Simulation summary

tetragonal BaFe2C2 in I4/mmm, tetragonal
functional: BLYP
density of states within about 0.2 eV of the Fermi level: 0.680 states/eV per atom

tetragonal CoSi2 in I4/mcm, tetragonal, at 4.5 GPa
functional: PBEsol
density of states within about 0.2 eV of the Fermi level: 0.334 states/eV per atom